DFT results

Task: estimate the r2SCAN+rVV10 result for I4₁md tantalum phosphide (001) on P4/nmm BaHfN₂(001).
Answer: shortest distance across 3.18 Å and interface dipole 2.29 eV

Q: What does r2SCAN+rVV10 give for I4₁md niobium arsenide (001) on R-3c Ba₃W₂O₉(11-20)?
A: The shortest distance across is 3.05 Å and the interface dipole is 0.51 eV.

Task: estimate the r2SCAN+rVV10 result for P4/mmm titanium aluminide (110) on Pm-3m rubidium auride oxide (100).
Answer: shortest distance across 1.77 Å

Q: What does r2SCAN+rVV10 give for F-43m boron arsenide (100) on P4/nmm praseodymium oxybromide (001)?
A: The shortest distance across is 2.93 Å.

Task: estimate the r2SCAN+rVV10 result for P21/m NbSe3(001) on Pnna GeAsSe(001).
Answer: shortest distance across 3.35 Å and interface dipole 0.13 eV

Task: estimate the r2SCAN+rVV10 result for P4₂/mnm tin dioxide (100) on P3₂21 silica(10-10).
Answer: shortest distance across 1.66 Å

Task: estimate the r2SCAN+rVV10 result for F-43m SiC(100) on Pnnm OsP2(101).
Answer: shortest distance across 1.77 Å

Q: What does r2SCAN+rVV10 give for I-42d silica(110) on P2₁/m zirconium triselenide (001)?
A: The shortest distance across is 3.17 Å.

Q: What does r2SCAN+rVV10 give for Pnma dinickel germanide (100) on I-42d silica(110)?
A: The shortest distance across is 2.03 Å and the interface dipole is 0.95 eV.

Q: What does r2SCAN+rVV10 give for Fd-3m LaRu₂(111) on F-43m indium antimonide (111)A?
A: The shortest distance across is 2.56 Å.

Task: estimate the r2SCAN+rVV10 result for P63/mmc CuS(0001) on F-43m CdTe(110).
Answer: shortest distance across 2.63 Å and interface dipole 0.62 eV

Q: What does r2SCAN+rVV10 give for P4mm barium titanate (100) on Fd-3m silicon(100)?
A: The shortest distance across is 1.68 Å.

Q: What does r2SCAN+rVV10 give for I4₁md tantalum arsenide (001) on P4/nmm tin monoxide (001)?
A: The shortest distance across is 3.48 Å.

Q: What does r2SCAN+rVV10 give for Amm2 barium titanate (100) on I4/mmm strontium peroxide (001)?
A: The shortest distance across is 1.93 Å and the interface dipole is 0.38 eV.

Q: What does r2SCAN+rVV10 give for Fd-3m TiW(100) [bcc (100)] on Cm boron carbide (010)?
A: The shortest distance across is 2.09 Å and the interface dipole is -0.83 eV.

Q: What does r2SCAN+rVV10 give for Pn-3m SiC₂N₄(110) on Pm-3m cesium lead chloride (110)?
A: The shortest distance across is 3.28 Å.

Task: estimate the r2SCAN+rVV10 result for I4₁md niobium arsenide (001) on Pnma sodium magnesium fluoride (101).
Answer: shortest distance across 3.00 Å and interface dipole 0.11 eV